{"formula": "OH adsorbed on α-cristobalite SiO2(101) with 2.4 OSiMe3 and 2.4 OH per nm²", "case": "coverage 0.61 per nm², reacted: OH2 (with H from the surface, unbound)", "xc": "RPBE-D3//r2SCAN+rVV10", "remark": "not checked against measurements; one of several forms of this termination; other products may be lower", "reactive adsorption energy relative to the gas-phase molecule (negative = exothermic) [eV]": -1.40}
{"formula": "CO adsorbed on H-terminated Si(100)-(2×1) with one H per dimer atom", "case": "coverage 0.85 per nm², reacted: its C on 2 Si, inserted into a surface bond, and in the surface 1 Si-Si bond opened", "xc": "RPBE-D3//r2SCAN+rVV10", "remark": "not checked against measurements; other products may be lower", "reactive adsorption energy relative to the gas-phase molecule (negative = exothermic) [eV]": -0.21}
{"formula": "HCHO on amorphous HfO2 with 6.7 OH/nm²", "case": "coverage 0.84 per nm², reacted: CH3O2 (with OH from the surface, on Hf)", "xc": "r2SCAN+rVV10", "remark": "not checked against measurements; one small patch, and a learned potential made the glass; other products may be lower", "reactive adsorption energy relative to the gas-phase molecule (negative = exothermic) [eV]": -1.12}
{"formula": "SiH3Cl adsorbed on bare Cu(111)", "case": "coverage 1.14 per nm², reacted: split into SiH2Cl (on Cu) and H (on Cu), 1 Si-H bond opened", "xc": "vdW-DF2", "remark": "the same calculation in r2SCAN+rVV10 missed its lab check; other products may be lower", "reactive adsorption energy relative to the gas-phase molecule (negative = exothermic) [eV]": 0.04}